DFT results

PBEsol predicts that trigonal ordered Sc0.5Ga0.5N (P3m1) ((0001) biaxial strain, ε = +2%) has a bulk modulus of 140 GPa.

PBEsol gives fcc Pb a bulk modulus of 48 GPa. Measurements on it find a bulk modulus of 41 GPa (approximate).

PET-OMAD-S (machine-learned potential) gives In2PN (R3m) a bulk modulus of 85 GPa.

PBEsol predicts that tetragonal SrNi2Ge2 (I4/mmm) has a bulk modulus of 81 GPa.

PBEsol gives cubic ordered Hf0.75Ti0.25C (Pm-3m) a bulk modulus of 254 GPa.

PBEsol gives monoclinic ordered CdTe0.75Se0.25 (Cm) a bulk modulus of 43 GPa.

PET-OMAD-S (machine-learned potential) predicts that tetragonal IrCuAl4 (I422) has a bulk modulus of 125 GPa.

PBEsol predicts that Ta2NbCN2 (Amm2) has a bulk modulus of 310 GPa.

PET-OMAD-S (machine-learned potential) predicts that cubic Laves phase YNi2 has a bulk modulus of 122 GPa.

SevenNet-l3i5 (machine-learned potential) predicts that Heusler ZrCu2Al (Fm-3m) has a bulk modulus of 134 GPa.

LDA gives alpha-Li2O (P = 10 GPa) a bulk modulus of 132 GPa. As measured, Li2O (Fm-3m) at ambient pressure has a bulk modulus of 89 GPa (room temperature or extrapolated to static limit).

r2SCAN+rVV10 predicts that orthorhombic TiMoN2 (Imm2) has a bulk modulus of 342 GPa.

LDA gives fluorite-type ScH2 (Fm-3m) a bulk modulus of 109 GPa. In the lab, ScH2 (Fm-3m) shows a bulk modulus of 114 GPa.

PET-OMAD-S (machine-learned potential) predicts that tetragonal BeO (P42/mnm) has a bulk modulus of 199 GPa. Experiment gives BeO (wurtzite, P63mc) a bulk modulus of 224 GPa.

PET-OMat-S (machine-learned potential) predicts that PdCuSn2 (P-3m1) has a bulk modulus of 87 GPa.

PBEsol predicts that rock-salt PbTe has a bulk modulus of 45 GPa. Experimentally, PbTe (Fm-3m) has a bulk modulus of 38.9 GPa (6-coordinated).